Computed values

1. monoclinic ZrO2 (space group P21/c), C on O's site next to Sr on Zr's site, charge -2, on the O site with 4 Zr at 2.15 to 2.27 Å, atom: C with 1 O at 1.55 Å, 3 Zr at 2.09 to 2.33 Å and 1 Sr at 2.54 Å, part of the defect: r2SCAN Bader charge of C (ground state) -0.97 e
2. cubic lanthanum(III) oxide (space group Ia-3), substitutional nitrogen impurity at the oxygen site (NO): HSE06 (remark: r2SCAN misplaces the host's 4f levels; an unsure finite-size correction; the carriers may be the host's own; a charge may not be stable; the host's gap may be too narrow; not checked against measurements) transition level above valence band (+5/+4) 0.40 eV, transition level below conduction band (+5/+4) 4.54 eV
3. β-Si3N4(0001) with 6.0 OH and 6.0 NH per nm², surface N atom (bonded to 2 H and 2 Si; donating an H bond to Cl, donating 2 H bonds to O; 1.3 Å below the adsorbate-free surface's top heavy atom) beside intact adsorbed TaCl5, coverage 0.67 per nm²: PBEsol ΔSCF on r2SCAN+rVV10 geometries (remark: its lab check passed, but had no case like this; the surface is metastable, as it has a lower form; a bond of the surface opens) core-level N 1s binding energy (from the vacuum level of the adsorbate-free surface, calibrated to one measured line) 405.61 eV, core-level N 1s binding-energy shift (relative to the substrate's own line) 2.69 eV
4. layered hexagonal (held flat) GaN with Ca on 16.7% of the cation sites and Si on 16.7% of the cation sites, clamped to the wurtzite phase's (0001) plane at -2% biaxial strain, one quasi-random Ga32Ca8Si8N48 cell: r2SCAN+rVV10 effective coordination number of N 2.9, mean bond length of N 1.856 Å
5. adsorbate-free Ta(110) surface, ordered monolayer of the carboxylic acid C8H8O2 (R-COOH → RCOO* + ½ H2, R = benzyl), grafting density 4.35 molecules/nm², 2 per simulation cell: r2SCAN+rVV10 on rev-vdW-DF2 geometries (remark: not checked against measurements) work function of the uncoated surface 5.00 eV
6. a-InGaZnO4 surface at a coverage of 6.9 OH/nm², band of the skeletal bend at C bonded to three C and N (mixed with the rock of CH3 bonded to C; the highest in wavenumber of 3 such; one mode per cell) at the reacting site before the step O-H* + O-SiH2(NHtBu)* → (O)2SiH2* + tBuNH2 (earlier: SiH2(NHtBu)2 binds at O-H and loses NHtBu as tBuNH2), cell area 1.2 nm²: rev-vdW-DF2 (remark: such values missed their lab check in r2SCAN+rVV10; one small patch, and a learned potential made the glass) harmonic wavenumber 446 cm-1
7. aluminum at the coherent interface between Ir(111) and Ru(0001), occupying the Ir lattice site 1.1 Å from the boundary plane, 0.77 nm² of interface per impurity atom, 1:1 surface cell coincidence, in-plane misorientation 0°, Ru slab strained by 0.5% and 0.5%: r2SCAN (remark: not checked against measurements; an idealized interface, with no sites tried inside the Ru) segregation energy from a substitutional site in bulk Ir (negative if bound) 0.47 eV
8. titanium disilicide (TiSi2) (space group Cmcm), Ar at a vacancy trap on the Si sublattice, Si vacancy plus Ar, lowest of the inequivalent sites, 4 Ti and 8 Si around it, vacancy formation energy included, Ar relative to Ar gas, removed Si relative to pure Si: PBEsol on rescaled r2SCAN geometries (remark: not checked against measurements) solution energy (without zero-point energy) 6.85 eV, solution energy (with zero-point energy from r2SCAN) 6.89 eV
9. Si-H bond breaking of SiH(CH3)2-H, modeling H-rich SiC or SiCO, by OH⁻ in aqueous medium, microsolvated by 3 extra waters, 1 mol/L etchant, associative route: LC-ωPBE-D3(BJ)/SMD//B3LYP-D4 (remark: this method missed its lab check; in ωB97M-V/SMD it lies below a neighboring minimum, so is no barrier from that side) Gibbs energy of the third transition state relative to the separated reactants (H transfer, 25 °C) 43.1 kJ/mol
10. first transition state in the aqueous cleavage of the B-O bond of B(OH)F-OSi(OH)3 (a cluster model of borosilicate glass) by HF2⁻ with NH4⁺, 3 further explicit waters, etchant at 1 mol/L, its parts already together, associative path; at this point: B-F forms: B3LYP-D4/C-PCM B-O distance (bond to the leaving group) 1.380 Å, magnitude of the imaginary frequency 244 cm-1, B-F distance (forming bond) 1.987 Å, angle between the forming bond and the bond to the leaving group 99 degrees
11. interstitial Ga near the interface of amorphous SiO2 on amorphous InGaZnO4 (model 2), 7.0 Å into the amorphous InGaZnO4 from interface 2, bonded to 4 O at charge +3, Fermi level at the VBM of amorphous InGaZnO4, against α-Ga: HISS (remark: one site in one model; includes a wider rearrangement of the stack; the defect moves or rebonds away from this site; not converged with the cell's size; a hybrid's energy for a metal is a doubtful reference; not checked against measurements) formation energy (charge +3) -9.44 eV
12. interstitial Mo in amorphous ZrO2, charge state +4, averaged over the lowest-energy site in each cell: r2SCAN (remark: this method missed its lab check; a learned potential made the glass) distance from Mo to its nearest atom 1.94 Å
13. aluminium nitride (AlN), gallium–carbon defect pair (GaAl–CN), charge +1, spin 1, about C1 symmetry, nucleus: Al with 3 N at 1.85 to 1.86 Å and 1 C at 2.09 Å, 2.09 Å from the atom with the most spin: DD-PBE0 on HSE06 geometries (remark: the isotropic part lacks core polarization) isotropic ²⁷Al hyperfine coupling a -4.77 MHz, axial ²⁷Al hyperfine coupling b (A∥ = a + 2b) 8.41 MHz
14. a-In–Ga–Zn–O with cation ratio In:Ga:Zn = 1:4:1, 13 O atoms (those within 4 Å of the defect) at an O vacancy (charge 0; the missing O was bonded to 1 In, 1 Ga and 1 Zn; nearest metals In at 2.3 Å, Zn at 2.3 Å, Ga at 2.6 Å, Ga at 2.6 Å and Zn at 3.2 Å): r2SCAN (remark: not checked against measurements; a learned potential made the glass; it may ionize in a larger cell; includes a lasting rearrangement of the glass) mean initial-state O 1s binding-energy shift (relative to the same atoms without the defect) -0.15 eV
15. gaseous Zr(CF3)Cl3, name: trichloro(trifluoromethyl)zirconium: binary-encounter-Bethe (BEB) theory on G0W0 levels//ωB97X-D3(BJ) (remark: not checked against measurements) total electron-impact ionization cross section at 12 eV 0.0335 Å², total electron-impact ionization cross section at 15 eV 1.49 Å², total electron-impact ionization cross section at 20 eV 5.47 Å², total electron-impact ionization cross section at 30 eV 11.4 Å², total electron-impact ionization cross section at 50 eV 16.7 Å², total electron-impact ionization cross section at 70 eV 18.2 Å²
16. amorphous SiO2 with a surface OH concentration of 4.1 × 10¹⁴ cm⁻², etch step (*O)3SiF + HCl(g) + NH3(g) → (*O)2SiClF + *OH + NH3(g) (HCl breaking the Si-O back bond, with NH3 as the proton's relay), 1.45 nm² slab cell, reaction at the Si with starting bonds of 1.58 Å to F and 1.60, 1.61 and 1.63 Å to O, of which the 1.63 Å one is cleaved: RPBE//r2SCAN+rVV10 (remark: not checked against measurements; a proton is already shared or passed in the adsorbed state; one patch of a glass that a learned potential made; one site of one small amorphous model; the reference surface relaxed to a lower form; the surface is metastable, as it has a lower form) co-adsorption energy of both molecules before reaction (negative if bound) -0.76 eV